near-interfacial O vacancy in the Al2O3/GaAs(001) heterostructure (As-terminated substrate), 1.8 Å into the amorphous Al2O3 from interface 1, the upper As-terminated (001) face of GaAs against Al2O3, total charge +2, reaction: H in the O vacancy + H on a nearby anion → the vacancy + H2; DFT-r2SCAN (remark: one path at one site in one model; a carrier stays in the bands, so the reacting atoms have another charge; a lower spin state wasn't relaxed; only H's modes are counted, with one too many at the saddle; not checked against measurements); ZPE correction to E_a,fwd with ordinary hydrogen (protium): -0.020 eV; ΔE_ZPE‡ (forward, D): -0.014 eV; ZPE(transition state) − ZPE(final state) for hydrogen: 0.110 eV; ΔE_ZPE,rev (D): 0.078 eV; zero-point energy correction to the reaction energy, with hydrogen: -0.130 eV; ZPE(final state) − ZPE(initial state), D isotope: -0.092 eV
unpassivated Pt(111) surface, reaction CoCp(CO)2 → Co(C5H5)(CO)* + CO* (dissociative adsorption), surface supercell of 1.07 nm²; r2SCAN+rVV10 (remark: its electronic state is in doubt); ZPE correction to the adsorption energy of the unreacted adsorbed state: 0.00 eV
hydroxylated hexagonal La2O3(0001) with a surface OH concentration of 10.0 × 10¹⁴ cm⁻², Cl atom (bonded to 3 La of the surface; accepting an H bond from O) of reacted SiHCl3 (split into Cl2HSi (on O) and Cl (on La)), coverage = 0.83/nm2; HSE06 ΔSCF on r2SCAN+rVV10 geometries (remark: its lab check passed, but had no case like this; one of several forms of this termination; the surface is metastable, as it has a lower form; other products may be lower; a little less sure, as it converged slowly); Cl 2p3/2 binding energy (referenced to the vacuum level of the adsorbate-free surface, calibrated to one measured line): 201.63 eV
single Ti adatom at a densely packed step edge of Nb(110); r2SCAN+rVV10 (remark: this method missed its lab check on metal adatoms; functionals disagree on its spin; the slab's magnetism may be an artefact); E_ads(step foot) relative to the gas-phase atom (negative = exothermic): -4.956 eV
deposition of MoSi2(s) from MoCl4(g) and 4 SiH2I2(g), releasing 2 SiCl2(g) and 8 HI(g); ωB97M-V with measured sublimation enthalpies and rev-vdW-DF2's formation energy of the solid (remark: this method missed its lab check); ΔH(298 K) of reaction: 2.48 eV
intermediate in the aqueous cleavage of the Si-O bond of Si(OH)3-OSO2OH (a cluster model of SiO2 in sulfuric acid) by water (helped by NH3), 3 further explicit waters, etchant at 1 mol/L, associative path; at this point: adduct; ωB97M-V/SMD//B3LYP-D4; Wiberg bond order between the central Si and the leaving O: 0.48; IAO partial charge of the central Si: 1.87 e; IAO partial charge of the leaving oxygen atom: -0.96 e
Ge(100)-2×1 with both atoms of every dimer capped by a single H, reaction Ge-H* + AlCl3 → Ge-Cl* + AlHCl2 (ligand's swap with surface hydrogen), surface supercell of 1.28 nm²; rev-vdW-DF2//r2SCAN+rVV10 (remark: not checked against measurements); activation energy from the adsorbed state: 0.69 eV; saddle-point energy relative to the separated reactants: -0.10 eV; E_a,rev (from adsorbed products): 0.25 eV; energetic span of the reaction path, desorption included (largest rise from any state to a later one): 1.38 eV
saddle point for the gas-phase TiHI3 + SiH4 → TiH2I2 + SiH3I ligand-exchange reaction, singlet PES; ωB97X-D3(BJ); distance between the Ti and I atoms of the bond being broken: 2.71 Å; Mayer bond order (MBO) of the Ti–I bond being broken: 0.73; distance between the Si and H atoms of the bond being broken: 1.64 Å; Mayer bond order (MBO) of the Si–H bond being broken: 0.49; forming Ti–H bond length: 1.78 Å; Mayer bond order of the forming Ti-H bond: 0.41
gas-phase dissociative ionization e⁻ + Hf(NMe2)3(OAc) → Hf(NMe2)2(OAc)⁺ + NMe2 + 2 e⁻; r2SCAN-D4//ωB97X-D3(BJ) (remark: not checked against measurements); thermochemical threshold at 0 K: 8.82 eV
unsupported (001) nanosheet comprising 2 cationic layers of t-Hf0.5Zr0.5O2 (P42/nmc), indexed with a = 3.6 Å, b = 3.6 Å, c = 5.2 Å, alternating Hf/Zr layers, coverage of 2 H2O per 26 Å² surface cell on each side; r2SCAN+rVV10 (remark: not checked against measurements; it may have no barrier to the lower form; sensitive to the arrangement of H; only metastable); magnitude of the vacuum-level offset between the two faces: 0.50 eV
silanol-terminated SiO2 (α-cristobalite, (101) face) with 4.9 single ≡Si–OH sites per nm², C atom (in C4H9O2Sb; bonded to 2 H, O and C) of the adsorbed product of the step O-Sb(OEt)2* + H → O-Sb(OEt)(OCHMe)* + H2 (earlier: Sb(OEt)3 binds at O-H and loses OEt as EtOH), coverage = 0.61/nm2; HSE06 ΔSCF on r2SCAN+rVV10 geometries (remark: its lab check passed, but had no case like this; the product may have lower forms; less sure, as electrons probably drifted into a level that the hole pulls down); C 1s binding energy (referenced to the vacuum level of the adsorbate-free surface, calibrated to one measured line): 292.02 eV
HfO2/SiO2/strained-Si0.75Ge0.25(001) stack (Si in-plane lattice parameter), Si atom (bonded to 3 Si at 2.35 to 2.41 Å; 2.2 Å from the defect's centre; 7.3 Å into the Si0.75Ge0.25 from the Si0.75Ge0.25/SiO2 interface at the channel's lower face) at a Si vacancy (charge -1; spin moment 1 μB; 7.3 Å into the Si0.75Ge0.25 from the Si0.75Ge0.25/SiO2 interface at the channel's upper face) in a stack; PBEsol ΔSCF on HSE06 geometries (remark: atoms' shifts narrowly missed their lab check; one small model of the interface; the alloy is an ordered stand-in; includes a move of the unpaired electrons, which photoemission may not show; the frozen core made Si's shifts 12% too large in test molecules); Si 2p CLS, final-state term (zero at the mean line inside defect-free Si0.75Ge0.25): -0.48 eV
amorphous mixed oxide of indium, gallium and zinc in the atomic proportions 1:2:1, Ga atom (with a share of the trapped electrons; neighbours O at 1.85, 1.95 and 1.95 Å; nearest metal Ga at 2.46 Å; 6.24 Å from the defect) at interstitial H (charge -1; as a hydroxyl; nearest metals In at 2.7 Å, In at 2.9 Å, Ga at 3.1 Å, Ga at 3.2 Å and In at 3.2 Å); HSE06 on r2SCAN geometries (remark: such values missed their lab check; a learned potential made the glass; metals trap two of the electrons, and in HSE06 such forms are almost never as stable as charge +1; includes a lasting rearrangement of the glass); ⁷¹Ga QCC (C_Q): -26.0 MHz; quadrupolar asymmetry parameter η_Q: 0.78
monoclinic HfO2 in P21/c, F on O's site next to In on Hf's site, charge +1, spin 1/2, on the O site with 3 Hf at a mean 2.08 Å, about C1 symmetry, nucleus: O with 3 Hf at 2.04 to 2.16 Å, 2.69 Å from the atom with the most spin; r2SCAN on HSE06 geometries; electric quadrupole interaction constant eQV_zz/h of O-17: -1.90 MHz; atomic spin population (Voronoi partitioning): 0.108 electrons
bixbyite In2O3 in Ia-3, C on O's site next to F on O's site, charge 0, spin 1/2, about C1 symmetry, nucleus: In with 1 C at 2.11 Å and 4 O at 2.14 to 2.28 Å, 2.11 Å from the atom with the most spin; DFT-HSE06 (remark: this charge is never the stable one); indium-115 quadrupole coupling constant eQV_zz/h: -458 MHz; electric field gradient asymmetry parameter: 0.09; atomic spin population (Voronoi partitioning): 0.006 electrons; s-orbital spin population in the atom's PAW sphere: -0.009 electrons; integrated d spin density inside the atomic PAW sphere: 0.007 electrons
decomposition of surface-bound BH2OC(CH3)(CHC(CH3)(O)) to adsorbed acetylacetonate and adsorbed BH2 on rhodium (211), acac: acetylacetonate; harmonic transition-state theory on r2SCAN+rVV10//rev-vdW-DF2 (remark: the same calculation in rev-vdW-DF2 missed its lab check on barriers; a lower, chelated state may have been missed; the slab's lower magnetic state isn't used); log10(k_f/s⁻¹) at 200 °C: 4.1; log10(k_f/s⁻¹) at 300 °C: 5.7; log10(k_f/s⁻¹) at 400 °C: 6.9